formula	space group	case	theory	surface energy per unit area [J m⁻²]
MgHgS₂(100) surface	I-42d, #122	-	r²SCAN	0.50
Cu16Hg7IrSi8Te24S8	Cm	(11-2) surface	r²SCAN+rVV10	0.48
Y₄HfN₄(10-17) surface	R-3m, #166	-	r²SCAN	1.19
Mn₂Ga₂Ge(100) surface	C2/m, #12	-	r²SCAN	1.14
CsCl-type VMn(211) surface	-	-	r²SCAN	2.45
ZrCoCu(112) surface	Imma, #74	-	r²SCAN	2.12
Ti3SnO8	P2/m	(102) surface	r²SCAN	0.97
AgGe₂As₃(001) surface	Cc, #9	-	r²SCAN	0.52